With r2SCAN+rVV10 with HSE06 band edges, we obtain for an Au-on-As substitution in monoclinic arsenic triselenide (Wyckoff 4e, CN = 3 (Se), ⟨d⟩ = 2.43 Å, μ = μ(pure element) for each species) (remark: not checked against measurements) a formation energy with Fermi level in mid gap of 1.36 eV and a most stable charge with Fermi level in mid gap of -1 e.

Calculations on Ru diffusing interstitially in zircon-type ZrSiO4 (path: the lowest for long-range travel, charge +1) with PBEsol (remark: a change of spin could lower the barrier; a rival form or path lies close; the supercell may bias an open shell's anisotropy; not checked against measurements) yield a lowest principal value of the saddle's elastic dipole less the ground state's orientation average (positive if it expands the crystal) of -2.6 eV, a middle principal value of the saddle's elastic dipole less the ground state's orientation average (positive if it expands the crystal) of 2.8 eV and a highest principal value of the saddle's elastic dipole less the ground state's orientation average (positive if it expands the crystal) of 3.5 eV.

Calculations on a pair made of a Ga-on-Sn substitution and a Ga-on-Sn substitution in rutile tin dioxide (P4_2/mnm, tetragonal) (minimum-energy configuration at every charge state) with r²SCAN (remark: the supercell may bias an open shell's anisotropy; not checked against measurements) yield a lowest principal value of the elastic dipole (positive if it expands the crystal) (charge -1, Fermi level at the valence band top) of -15.8 eV, a middle principal value of the elastic dipole (positive if it expands the crystal) (charge -1, Fermi level at the valence band top) of -12.3 eV and a highest principal value of the elastic dipole (positive if it expands the crystal) (charge -1, Fermi level at the valence band top) of -6.1 eV.

With r2SCAN+rVV10, we obtain for one H2O molecule in amorphous GeS2 (at one cell's lowest site, centred 2.37 Å from the nearest atom of the undisturbed glass, closest contact O to Ge 2.00 Å, at rest) (remark: a learned potential made the glass; bonds of the glass change) a Bader charge of the molecule of 0.02 e, a longest bond length in the molecule of 0.995 Å, a largest displacement of an atom of the glass of 0.81 Å and a strain energy of the glass of 0.71 eV.

With binary-encounter-Bethe (BEB) theory on G0W0 levels//ωB97X-D3(BJ), we obtain for gaseous SiHMe2 (name: hydridodimethylsilicon) (remark: this method missed its lab check) a peak total electron-impact ionization cross section of 10.6 Å².

With rev-vdW-DF2, we obtain for the dissociation of adsorbed Ta(CH3O)5(NH3) to adsorbed Ta(CH3O)5 and NH3 on N-terminated ε-TaN(10-11) a Ta-N distance in the transition state (breaking bond) of 3.08 Å, a magnitude of the transition state's imaginary frequency (rigid slab) of 95 cm-1, a net Bader charge on the adsorbate in the transition state of -0.60 e and a zero-point correction to the forward barrier of -0.07 eV.

With PBEsol ΔSCF on HSE06 geometries, we obtain for a Si atom (bonded to 3 N at 1.73 to 1.77 Å and 1 Si at 2.38 Å; 1.4 Å from the defect's centre; 5.7 Å into the amorphous Si3N4 from the interface at the N face (000-1) of GaN) at an N vacancy (charge +1; 5.3 Å into the amorphous Si3N4 from the interface at the N face (000-1) of GaN) in a stack of Si3N4 on polar GaN surfaces (remark: atoms' shifts narrowly missed their lab check; one small model of the interface; includes a wider rearrangement of the stack; atoms move off their sites; a bond of the stack has broken; the frozen core made Si's shifts 12% too large in test molecules) a core-level Si 2p binding-energy shift (relative to the mean line inside the amorphous Si3N4 without the defect) of -0.58 eV, an initial-state part of the Si 2p shift (relative to the mean line inside the amorphous Si3N4 without the defect) of -0.26 eV and a final-state (screening) part of the Si 2p shift (relative to the mean line inside the amorphous Si3N4 without the defect) of -0.32 eV.

With r2SCAN on HSE06 geometries, we obtain for a pair made of a Zr-on-Al substitution and the N vacancy in wurtzite aluminum nitride (charge -1, spin 1/2, about Cs symmetry, nucleus: Al with 3 N at 1.91 to 1.95 Å, 2.75 Å from the atom with the most spin) (remark: the isotropic part lacks core polarization) an isotropic ²⁷Al hyperfine coupling a of -58.0 MHz and an axial ²⁷Al hyperfine coupling b (A∥ = a + 2b) of -3.17 MHz.

With LAK on r2SCAN geometries, we obtain for an In atom (bonded to 5 O; 3.83 Å from the defect) at an O vacancy with one H 2.1 Å away (charge -1; as H on metal; the missing O was bonded to 2 Ga and 1 Zn; the metals nearest to the vacant site are Ga at 1.4 Å, Ga at 1.4 Å, Zn at 1.9 Å, Ga at 3.8 Å and In at 3.8 Å) in amorphous InGaZnO4 of low density (5.24 g/cm³) (remark: such values missed their lab check, which had only other elements; a learned potential made the glass; metals trap two of the electrons, and in HSE06 such forms are almost never as stable as charge +1) a quadrupole coupling C_Q of ¹¹⁵In of 256 MHz.

Calculations on Sc/Cl co-doped o-Hf0.5Zr0.5O2 (nonpolar Pbcn, Sc on 6.25% of cation sites, Cl on 3.12% of anion sites) (zero stress, one Hf15Zr15Sc2O62Cl2 special quasirandom structure (SQS)) with r2SCAN+rVV10 yield an effective coordination number of O of 2.9, a mean bond length of O of 2.088 Å, an effective coordination number of Cl of 3.2 and a mean bond length of Cl of 2.527 Å.

Calculations on a Zn atom (bonded to 4 O; 2.62 Å from the defect) at interstitial H (charge +1; as a hydroxyl; nearest metals Zn at 2.4 Å, Zn at 2.5 Å, Zn at 2.5 Å, Zn at 2.6 Å and Zn at 2.6 Å) in Ga-Zn-O in the amorphous phase (Ga:Zn at. ratio 1:5) with r²SCAN (remark: not checked against measurements; a learned potential made the glass; without the cell's charged background, about 0.2 eV higher per unit of positive charge; with the core hole its sign may differ) yield an initial-state Zn 1s binding-energy shift (relative to its element's mean in the defect-free film) of -0.18 eV and an initial-state Zn 1s binding-energy shift (relative to the same atom without the defect) of 0.23 eV.

With RPBE, we obtain for interstitial B at the coincidence interface of RuAl(110) with O-terminated α-quartz SiO2(0001) (one solute atom per 1.26 nm², matched at 10:6 surface cells, rotated by 0°, SiO2 strained by 1.1% and -1%) (remark: not checked against measurements; an idealized interface, with no sites tried inside the SiO2; the partner has distorted; a lower, rearranged form isn't counted; the host has moments that may be an artifact; the interface was relaxed in a higher electronic state) a segregation energy from an interstitial site in bulk RuAl (negative if bound) (most stable site) of -1.14 eV.

Calculations on SiMe3Cl adsorbed on bare amorphous Al2O3 (non-dissociative adsorption, θ = 0.90 nm⁻²) with r2SCAN+rVV10 (remark: not checked against measurements; one small patch, and a learned potential made the glass; at best metastable, as a reacted form is lower in r2SCAN+rVV10) yield an adsorption energy (negative if bound) of -0.92 eV.

Calculations on a C atom (in C12H9Co2O6; bonded to 3 H and C; one of 3 alike) of reacted dicobalt hexacarbonyl tert-butylacetylene (split into C12H9Co2O6 (on N and Si) and H (on N)) on bare β-Si3N4(0001) (coverage 0.67 per nm²) with HSE06 ΔSCF on r2SCAN+rVV10 geometries (remark: its lab check passed, but had no case like this; the surface is metastable, as it has a lower form; other products may be lower) yield a core-level C 1s binding energy (from the vacuum level of the adsorbate-free surface, calibrated to one measured line) of 289.86 eV.

Calculations on Al on C's site next to Sn on C's site in C (Fd-3m) (charge 0, spin 1/2, about Cs symmetry, nucleus: Sn with 6 C at 1.95 to 2.42 Å and 1 Al at 2.32 Å, part of the defect, 2.13 Å from the atom with the most spin) with PBEsol on HSE06 geometries yield a net spin on the atom (in its Voronoi cell) of 0.022 electrons.

Calculations on a surface Rh atom (bonded to H and 9 Rh, and to N of the adsorbate; 0.1 Å above the adsorbate-free surface's top heavy atom) beside the adsorbed product of the step NH2* → NH* + H* (earlier: NH2 is adsorbed alone) on bare Rh(111) (coverage 1.01 per nm²) with r2SCAN on r2SCAN+rVV10 geometries (remark: the product may have lower forms) yield a Bader charge of Rh (ground state) of 0.19 e and a Bader charge of Rh (with the core hole, counting its charge) of 0.05 e.

Calculations on the reaction Ti(CH3)2Cp2* + H* → Ti(CH3)2(Cp)* + CpH* on Si/Ti-terminated Ti5Si3(0001) with harmonic transition-state theory on r2SCAN+rVV10//rev-vdW-DF2 (remark: the same calculation in rev-vdW-DF2 missed its lab check on barriers; run without spin, with rev-vdW-DF2's change with spin added; the program warned about an electronic state; a much lower path may exist; only an estimate, as no saddle converged) yield a log10 of the forward rate constant in s⁻¹ (200 °C, per site at unit coverages) of -8.8, a log10 of the forward rate constant in s⁻¹ (300 °C, per site at unit coverages) of -5.1, a log10 of the forward rate constant in s⁻¹ (400 °C, per site at unit coverages) of -2.4 and a log10 of the backward rate constant in s⁻¹ (300 °C, per site at unit coverages) of -14.2.

With r2SCAN with half a core hole, we obtain for an O atom (of a hydroxyl; neighbours In at 2.09 Å (which has 5 O), In at 2.14 Å (6 O), In at 2.55 Å (6 O); H at 0.992 Å; 0.99 Å from the defect) at interstitial H (charge +1; as a hydroxyl; nearest metals In at 2.5 Å, In at 2.5 Å, In at 2.8 Å, In at 3.0 Å and In at 3.1 Å) in In-Ga-O in the amorphous phase (In:Ga at. ratio 2:1) (1 eV broadening, energies calibrated against the measured ZnO peak) (remark: not checked against measurements; a learned potential made the glass) a peak cross-section of the O K-edge absorption (1st of 2 peaks) of 0.68 Mb and a peak cross-section of the O K-edge absorption (2nd of 2 peaks) of 1.53 Mb.

With r2SCAN+rVV10, we obtain for the reaction Zr-O + HBr → Zr-Br + H-O of one molecule with one Zr-O bond in ZrO2 glass (TS, one representative scissile bond (originally 2.18 Å), attacked Zr centre bound to 7 O, leaving-group O bound to 3 Zr at 102° and 103° to the scissile bond) (remark: a learned potential made the glass; other bonds change too; the attacked bond doesn't fully break) a Bader charge of the attacked Zr of 2.63 e, a Bader charge of the leaving O of -1.25 e, a Bader charge of the molecule's Br of -0.25 e and a Bader charge of the transferred H of 0.12 e.

With HISS, we obtain for a pair made of H at an interstitial site and interstitial O in β-gallium oxide (C2/m, monoclinic) (μ_tot(q = 0) = 1 μB, μ_tot(q = -1) = 0 μB, q = 0 in a metastable atomic configuration) (remark: one charge is never the lowest (negative U); the host also self-traps holes; such values missed their lab check) a vertical emission energy if radiative (hole capture at charge -1) of 0.49 eV and a vertical photoionization energy (hole release from charge 0) of 4.89 eV.

Calculations on an In atom (bonded to 6 O at 2.06 to 2.47 Å) in amorphous phase of In-Ga-Zn-O with 2:1:3 cation stoichiometry (sample 6, generated by quenching, no defect introduced) with HSE06 on r2SCAN geometries (remark: such values missed their lab check, which had only other elements; a learned potential made the glass; the sign means little, as η is near 1) yield a quadrupole coupling C_Q of ¹¹⁵In of 378 MHz.

Calculations on Si dangling bond with two N and one O back bonds near the Si(001)/Si4O5N2 interface (1.9 Å into the amorphous Si4O5N2 from interface 1, total charge 0, reaction: Si-H + H2S → Si-SH + H2) with r2SCAN+rVV10 + transition-state theory with a kT/h prefactor (remark: one path at one site in one model; an end point may not be fully relaxed; not checked against measurements) yield a log10 of the zero-point-corrected forward rate per second (at 125 °C) of -13.7 and a log10 of the zero-point-corrected forward rate per second (at 400 °C) of -2.6.

With LAK ΔSCF on r2SCAN geometries, we obtain for the O atom (of those within 4 Å) whose 1s level changes most at an O vacancy (charge +2) in amorphous phase of In-Ga-Zn-O with 4:1:1 cation stoichiometry (remark: not checked against measurements; a learned potential made the glass; without the cell's charged background, about 0.2 eV higher per unit of positive charge; some sites include a lasting rearrangement of the glass) a core-level O 1s binding-energy shift (relative to its element's mean in the defect-free film, mean over the 6 sites where it's bonded to 4 In) of 0.30 eV and a core-level O 1s binding-energy shift (relative to its element's mean in the defect-free film, mean over the 4 sites where it's bonded to 1 In, 1 Ga and 1 Zn) of 0.25 eV.

Calculations on an O atom (neighbours Zn at 1.91 Å (which has 4 O), Zn at 2.05 Å (5 O), In at 2.16 Å (5 O), In at 2.42 Å (5 O); 2.99 Å from the defect) at an O vacancy holding two H (charge 0; as two H on metals; the missing O was bonded to 2 In and 2 Zn; nearest metals Zn at 1.8 Å, In at 2.2 Å, In at 2.4 Å, Zn at 2.6 Å and Ga at 3.3 Å) in amorphous phase of In-Ga-Zn-O with 1:1:2 cation stoichiometry with r²SCAN (remark: such values missed their lab check; a learned potential made the glass) yield a quadrupole coupling C_Q of ¹⁷O of 1.12 MHz and a field-gradient asymmetry η of 0.49.